{"compound": "Ga6S5Se", "space_group": "Cm", "system": "sheet, 1L nanosheet", "method": "PBE0@PBE", "remark": "doubtful", "ionisation energy [eV]": 7.1}
{"compound": "Al12NbTa2W", "space_group": "Pmmm", "system": "neutral vacant Ta site, vs. pure elements, 32 atoms/cell", "method": "PET-OMat-S (machine-learned potential)", "formation energy [eV]": 2.0}
{"compound": "NiPS4", "space_group": "C2/m", "method": "r²SCAN+rVV10", "magnetization M [μ_B/atom]": 0.2}
{"compound": "CdS2Zn", "space_group": "R3m", "method": "HSE06@PBE", "calculated energy band gap [eV]": 2.2}
{"compound": "Sn2GeZnO4", "space_group": "Pm", "method": "r²SCAN+rVV10", "directionally averaged hole effective mass (harmonic mean) [m₀]": 0.547}
{"compound": "InGaSe2", "space_group": "R3m", "system": "sheet, 3 layers", "method": "SCAN", "remark": "doubtful", "ionisation energy [eV]": 5.3}
{"compound": "Ge2SSe", "space_group": "Cm", "system": "(010) slab, film thickness 3.8 Å", "method": "DFT-PBEsol", "surface energy γ [J/m²]": 0.3}
{"compound": "N2TiZr", "space_group": "P4/mmm", "system": "neutral vacant Ti site, simulation box of 32 atoms", "method": "DFT-PBE", "mean density of states in a window of roughly ±0.4 eV centred on EF [states/eV per atom]": 0.388}
{"compound": "HgSeTe2Zn2", "space_group": "Imm2", "method": "DFT-PBEsol", "unit-cell edge length a [Å]": 4.286, "lattice parameter b [Å]": 4.314, "cell length c [Å]": 18.27, "mass density [g cm⁻³]": 6.542, "mean NN distance [Å]": 2.588, "shortest interatomic distance [Å]": 2.494}
{"compound": "heazlewoodite (nickel subsulfide)", "method": "DFT-r2SCAN", "heat of formation [eV per atom]": -0.4, "experiment": "formation enthalpy = -48.5 kcal/mol, or -0.421 eV/atom (heazlewoodite)"}
{"compound": "GeNiSi", "space_group": "F-43m", "system": "(110) surface, 5.9 Å film", "method": "DFT-PBE", "mean NN distance [Å]": 2.392, "distance between the top and bottom atomic planes of the slab [Å]": 4.322, "shortest interatomic distance [Å]": 2.324}
{"compound": "Mg5S4Te", "space_group": "I-4m2", "system": "(100) slab, film thickness 6.2 Å", "method": "DFT-PBEsol", "CBM depth below vacuum [eV]": 3.2}
{"compound": "chromium", "space_group": "Im-3m", "system": "(001) slab, film thickness 9.8 Å", "method": "vdW-DF2", "remark": "doubtful", "calculated energy band gap [eV]": 0.0, "experiment": "bulk Cr (bcc, Im-3m): band gap = 0 eV (a metal, no gap)"}
{"compound": "wurtzite ZnTe", "space_group": "P63mc", "system": "(11-20) surface, 8.6 Å film", "method": "DFT-r2SCAN", "CBM depth below vacuum [eV]": 3.0, "experiment": "ZnTe (cubic, F-43m): electron affinity = 3.5 eV"}
{"compound": "FeW", "space_group": "Pm-3m", "method": "EAM (force field)", "V/N [Å^3/atom]": 14}
{"compound": "LiNaS2", "space_group": "P3m1", "system": "neutral vacant Li site (site 3 of 4), vs. pure elements, 48 atoms/cell", "method": "DFT (LDA)", "remark": "doubtful: it includes the strain energy of another functional's geometry", "formation energy [eV]": 2.5}
{"compound": "NbMoSe4", "space_group": "Cm", "method": "r²SCAN+rVV10", "mean density of states in a window of roughly ±0.2 eV centred on EF [states/eV per atom]": 0.515}
{"compound": "Sr2HfZrO6", "space_group": "I4/m", "method": "MACE-MPA-0+D3(BJ) (machine-learned potential)", "V/N [Å^3/atom]": 14}
{"compound": "body-centered cubic potassium", "system": "(110) slab, film thickness 11.1 Å", "method": "DFT-PBEsol", "remark": "doubtful", "mean NN distance [Å]": 4.465, "shortest interatomic distance [Å]": 4.465}
{"compound": "Ge3H", "system": "sheet, Cl substitution at the outermost H sites", "method": "revPBE", "calculated direct gap Eg,dir [eV]": 0.212}
{"compound": "GeN2OSi", "space_group": "P2_1", "system": "F substituting for O, x_F = 25%", "method": "DFT-PBE", "net magnetic moment of the simulation cell (spin only) [μB]": 1, "largest local spin magnetic moment μ_spin [μB]": 0.126}
{"compound": "Fe2GeSi", "space_group": "P-6m2", "method": "DFT (LDA)", "magnetization M [μ_B/atom]": 0.6, "experiment": "FeSi0.5Ge0.5 (alloy, P213): saturation moment per atom = 0.1 μB (polycrystal, spontaneous moment)"}
{"compound": "1T-vanadium ditelluride", "space_group": "P-3m1", "system": "sheet, 3L", "method": "PBE+D3(BJ)", "mean NN distance [Å]": 2.676, "thickness between the outermost atoms [Å]": 16.41, "mean interlayer distance [Å]": 6.468}
{"compound": "Ta2NbN3", "space_group": "Amm2", "system": "(010) surface, 5.9 Å film", "method": "DFT-PBEsol", "vacuum work function [eV]": 4.3}